KNa₂TlBrCl₃ (Pm), +3% biaxial strain in the (001) plane
functional: CAM-B3LYP
computed VBM–CBM gap: 7.32 eV

MgNi₂Al (P4/mmm)
functional: mBEEF
V/N: 12.6 Å3/atom

Li₂CdSnS₃Se (Cm)
functional: r2SCAN
softest optical mode frequency at q = 0 (negative if unstable): 68.73 cm^-1

Fe₂Pd₂Al (R3̄m)
functional: PBEsol
remark: without LO-TO splitting
maximum zone-center phonon frequency (no LO-TO splitting): 314 cm^-1

Ra₂AuInO₄ (P4/mmm)
functional: PBEsol
softest optical mode frequency at q = 0 (negative if unstable): 57.10 cm^-1

Ag₂In₂SeS₃ (C2), +1.5% biaxial strain in the (001) plane, other dimensions held
functional: HSE06
computed VBM–CBM gap: 1.35 eV

TiMnRu₂ (P4/mmm)
functional: PBEsol
enthalpy of formation: -0.34 eV/atom

In₆PAs₃Sb₂ (P3m1)
functional: LDA
remark: doubtful: it includes the strain energy of another functional's geometry
enthalpy of formation: -0.12 eV/atom

MnAlF5 (Immm), +2.4% biaxial strain in the (100) plane
functional: WC
magnetic moment: 0.71 Bohr magnetons per atom

Rh₃Al (I4/mmm)
functional: rev-vdW-DF2
remark: doubtful: it includes the strain energy of another functional's geometry
enthalpy of formation: -0.45 eV/atom

AsSeBr (P2₁/m)
functional: TASK
conduction-band effective mass: 0.58 m0

ScMnNiRh (Pmmm)
functional: HSE06
magnetic moment: 1.27 Bohr magnetons per atom

Ca4GaSn (P4/mmm)
functional: PET-MAD-S 1.6 (machine-learned potential)
enthalpy of formation: -0.51 eV/atom

ScAu₄Sn (P6/mmm)
functional: optB88-vdW
density of states N(E) averaged over approximately EF ± 0.2 eV: 0.411 states/eV per atom

HgMn₃Se₃Te (P3m1)
functional: HSE06
remark: not the ground state
reciprocal of the direction-averaged inverse hole effective mass: 0.251 m0
highest spin magnetic moment among all atomic sites: 4.640 μB

Sr₄Se₂BrCl₃ (Cm)
functional: PBEsol
remark: without LO-TO splitting
maximum zone-center phonon frequency (no LO-TO splitting): 193 cm^-1

Ta6NiPt3 (Amm2), -0.75% biaxial strain in the (100) plane
functional: PET-OMat-S (machine-learned potential)
remark: without LO-TO splitting
maximum zone-center phonon frequency (no LO-TO splitting): 181 cm^-1

Zr₃Ti₃Te₄ (Amm2), +1% uniaxial strain along [100]
functional: HSE06+D3(BJ)
total energy per atom referenced to zero strain: 1.501 meV/atom
stress along the uniaxial loading direction (positive for tension): 2.335 GPa

WV₄C₅ (P6̄m2), on the lattice of WMo4C5
functional: mBEEF
density of states N(E) averaged over approximately EF ± 0.2 eV: 0.315 states/eV per atom
spin polarization ratio near the Fermi energy: -1.07 %
highest spin magnetic moment among all atomic sites: 1.017 μB

Sc₂InAl₂N₅ (C2/m), +2% biaxial strain in the (001) plane
functional: PBEsol
V/N: 10.6 Å3/atom

HfV₅ (P3̄m1)
functional: PET-MAD-S 1.6 (machine-learned potential)
elastic stiffness c44: 39.71 GPa
Poisson's ratio (Hill): 0.433
vL (polycrystal): 4.330 km s⁻¹
aggregate shear-wave velocity VS: 1.489 km s⁻¹
θD from elastic constants: 204.9 K

CdHfN₂ (R3̄m)
functional: M06
computed lowest direct band-gap energy E_dir: 3.891 eV

Pd₃Au₃Cu₃In₂Sn (P1̄)
functional: r2SCAN
computed VBM–CBM gap: 0.00 eV

NbWSe4 (P2/m)
functional: GFN1-xTB (tight binding)
compression modulus: 48 GPa